First-principles data

| formula | symmetry | theory | remark | result |
|---|---|---|---|---|
| ScOsO₄ | I4₁md | r²SCAN | - | maximum magnetic moment on an individual atom 1.16 μB; magnetization 0.00 T; FM stabilisation energy against the most favourable competing order -216 meV per magnetic atom |
| Mn₂MoO₆ | P-1 | r2SCAN+U | - | maximum magnetic moment on an individual atom 4.08 μB; magnetization 0.18 T; FM stabilisation energy against the most favourable competing order -12 meV per magnetic atom |
| Y₂IrO₅ | P-4m2 | r²SCAN | the magnetic order is undecided | maximum magnetic moment on an individual atom 0.53 μB; magnetization 0.11 T; absolute spin polarisation at the Fermi level 99 %; FM stabilisation energy against the most favourable competing order 0.0 meV per magnetic atom |
| BaFeRuGe₂ | I-4m2 | r²SCAN | - | maximum magnetic moment on an individual atom 2.66 μB; magnetization 0.27 T; absolute spin polarisation at the Fermi level 25 %; FM stabilisation energy against the most favourable competing order 9 meV per magnetic atom |